[r²SCAN] HfNi5As [P4/mmm]: interband ε2 (0.5 eV) = 33, interband ε2 (0.75 eV) = 35, interband ε2 (1 eV) = 34, interband ε2 (1.25 eV) = 32, interband ε2 (1.5 eV) = 37, interband ε2 (2 eV) = 31